Calculated properties

Task: estimate the transition-state theory on rev-vdW-DF2//r²SCAN+rVV10 result for the reaction Si2H5* → SiH2* + SiH3* (decomposition of an adsorbed fragment; the group's SiH3 moves to a surface Si atom that is three or more bonds from its site, and its Si atom bonds to a surface Si atom that is two bonds from its site) at the two atoms of one dimer (Si-Si2H5 and Si-H) on otherwise clean silicon (001)-(2×1) surface (lateral cell area of 2.36 nm²) (remark: r2SCAN+rVV10 missed its lab check on barriers; a state with two lone dangling bonds may have a lower, spin-polarized form; other bonds change too).
Answer: log10 of the rate coefficient for crossing the barrier, in s⁻¹, at 400 °C 1.9, log10 of the rate coefficient for crossing the barrier, in s⁻¹, at 600 °C 4.3, log10 of the rate coefficient for crossing the barrier, in s⁻¹, at 800 °C 5.9 and log10 of the rate coefficient for crossing the barrier, in s⁻¹, at 1000 °C 6.9